Calculated properties

| compound | symmetry | system | theory | remark | energy of substitution [eV] |
|---|---|---|---|---|---|
| BaPd3Ga2 | P6/mmm | substitutional Si impurity at the Ga site (SiGa), 1 in 12 | DFT (r2SCAN) | - | 0.25 |
| Mg2Pt9Ag | P4/mmm | substitutional Li impurity at the Mg site (LiMg), 1 in 4 | SOGGA11 | - | 0.56 |
| YScPd4Sn2 | R-3m | In substituting for Sn, 1 in 8 | DFT-PBEsol | - | 0.22 |
| Rb2Cd5As4 | Cmcm | In substituting for Cd (site 3 of 3), 1 in 20 | vdW-DF2 | - | 0.08 |
| La5SnTe4 | I4/m | Y substituting for La (next to 1 Sn and 5 Te), 1 in 15 | DFT (r2SCAN) | - | 0.53 |
| In2Al3PAs4 | R3m | substitutional Ga impurity at the In site (GaIn) (site 2 of 2), 1 in 8 | vdW-DF3-opt1 | doubtful: it includes the strain energy of another functional's geometry | -0.38 |
| In7GaAs5Sb3 | Pm | substitutional Ge impurity at the As site (GeAs) (site 4 of 5), 1 in 10 | hybrid DFT (HSE06) | - | 1.35 |
| AgAl3As2Te2 | P-4m2 | substitutional I impurity at the Te site (ITe), 1 in 8 | DFT (r2SCAN) | doubtful | 1.21 |
| Zr3SSe4Te | P3m1 | substitutional P impurity at the S site (PS), 1 in 4 | rVV10 | - | 1.88 |
| Sc4Ru2GaSn | R-3m | Al substituting for Ga, 1 in 4 | rev-vdW-DF2 | doubtful: it includes the strain energy of another functional's geometry | 0.26 |
| Mg3AuN | Pm-3m | substitutional O impurity at the N site (ON), 1 in 8 | DFT-PBEsol | doubtful | -3.12 |
| Hf4NiAl | I422 | Ge substituting for Al, 1 in 4 | SG4 | - | -1.49 |
| Nb4IrPd3Si4 | Pm | substitutional Ge impurity at the Si site (GeSi) (site 4 of 4), 1 in 8 | SevenNet-l3i5 (machine-learned potential) | - | 0.78 |
| Y2Pt4ZnGa3 | C222 | substitutional Ge impurity at the Ga site (GeGa) (8-fold site), 1 in 9 | SevenNet-0 (machine-learned potential) | - | 0.19 |
| MoCuAl4 | P4/mmm | substitutional vanadium impurity at the Mo site, 1 in 4 | MACE-MPA-0 (machine-learned potential) | doubtful: it relaxed to a cell whose proportions differ from the given one's by over 8% | 0.20 |
| ScZr3O | Pm-3m | substitutional Ti impurity at the Sc site (TiSc), 1 in 8 | r2SCAN-L | doubtful: it includes the strain energy of another functional's geometry | -0.01 |
| MgZrIn6 | P4/mmm | substitutional Ag impurity at the Mg site (AgMg), 1 in 4 | hybrid DFT (HSE06) | - | 0.51 |
| Cr3CN | Cmcm | substitutional O impurity at the N site (ON), 1 in 6 | DFT-PBEsol | doubtful: the cell isn't fully relaxed | -0.75 |
| GeBi2Te4 | R-3m | substitutional Co impurity at the Bi site (CoBi), 1 in 8 | rev-vdW-DF2 | - | 1.40 |
| NbIr7 | Fm-3m | substitutional Ru impurity at the Ir site (RuIr) (next to 12 Ir), 1 in 28 | SevenNet-0 (machine-learned potential) | - | -0.06 |
| Ba3In2O6 | I4/mmm | Tl substituting for In, 1 in 6 | MACE-MPA-0+D3(BJ) (machine-learned potential) | - | 2.22 |
| Ca4MgIn3 | R-3m | substitutional Ge impurity at the In site (GeIn) (14-fold site), 1 in 12 | PET-OMat-S (machine-learned potential) | - | -0.11 |
| Ta3Nb3AsP5 | P1 | substitutional W impurity at the Ta site (WTa) (next to 4 As and 2 P), 1 in 12 | rev-vdW-DF2 | doubtful: it includes the strain energy of another functional's geometry | 1.07 |
| HfWSi | Pnma | substitutional Li impurity at the W site (LiW), 1 in 8 | DFT-PBEsol | - | 0.82 |